Simulation summary

Calculations on Rb3I2Cl [Cmcm] with DFT-PBEsol yield a longitudinal speed of sound in a polycrystal of 2.329 km/s, a transverse speed of sound in a polycrystal of 1.256 km/s and an elastic Debye temperature of 118.4 K.
With DD-r²SCANH, we obtain for Ba2STe [R3m] a calculated smallest direct gap of 4.022 eV.
Calculations on triclinic MnGeF6 [P-1, No. 2] with HISS yield a highest zone-centre vibration of the computed cell of 688.6 cm⁻¹ and a largest spin moment on one atom of 4.506 μB.
With PET-MAD-S 1.6+D3(BJ) (machine-learned potential), we obtain for trigonal In2Ga2S3Se [P3m1, No. 156] a lowest optical phonon at the zone centre (negative if imaginary) of 21.84 cm⁻¹.
Calculations on monoclinic NaAsSe3 [C2/m, No. 12] with DFT-HSE06 yield a density of 3.939 g/cm³, a mean distance to the nearest neighbour of 2.445 Å, a lattice constant a of 11.86 Å, a lattice constant b of 8.148 Å, a lattice constant c of 6.863 Å and a β of the conventional cell of 121.7 °.
Calculations on monoclinic Ge2STe3 [Cm, No. 8] (biaxially strained by +1.6% in the (001) plane) with r²SCAN+D3(BJ) yield a lattice constant b of 6.494 Å.
With DFT-r2SCAN, we obtain for hexagonal Pt2AsTe [P-6m2, No. 187] a volume of 19.9 Å³ per atom.
Calculations on monoclinic Rh4As4SO3 [Cm, No. 8] with DFT-HSE06 yield a mean electron effective mass of 0.79 electron masses.
Calculations on D03 Fe3Al with PET-OMat-S (machine-learned potential) (remark: without LO-TO splitting) yield a highest zone-center phonon frequency of 353 cm⁻¹.
With DFT-HSE06, we obtain for tetragonal Li2Be2PSb [P4mm, No. 99] (same cell size and shape as Li2Be2PAs) a calculated band gap of 1.01 eV.
With SevenNet-l3i5 (machine-learned potential), we obtain for La3TaO7 [C2221] a lowest optical phonon at the zone centre (negative if imaginary) of 61.47 cm⁻¹.
Calculations on tetragonal BeMgCd2Te4 [P-42m, No. 111] with DFT-r2SCAN yield a mean electron effective mass of 0.15 electron masses.
With DFT-PBEsol, we obtain for ZrVNiSi3 [Amm2] an elastic Debye temperature of 480.7 K.
With DFT-r2SCAN, we obtain for trigonal In4Al2PSb5 [P3m1, No. 156] (+3% equibiaxial strain in (0001), other strain components zero) an energy relative to the unstrained cell of 19.60 meV/atom and a mean in-plane stress, positive in tension of 3.088 GPa.
With SOGGA, we obtain for tetragonal TaAgAl [I4mm, No. 107] a calculated band gap of 0.00 eV.
With PET-MAD-S 1.6 (machine-learned potential), we obtain for tetragonal Cs2ThBr5I [I4mm, No. 107] a volume of 41.3 Å³ per atom.